optB86b-vdW run on GaAlTe2 (space group P63mc), anion: Te finished: energy of hydrolysis to H2Te = -1.12 eV per H₂O
r²SCAN run on Cs2Rb6K6Si4Te3F24 (space group R-3m), anion: Te finished: energy of hydrolysis to H2Te = 0.07 eV per H₂O